How well do first-principles methods describe Ti3P (I-4)?

Lattice constant c: lab: 5.017 Å (Fe3P type) | calculated: PBEsol 4.898 Å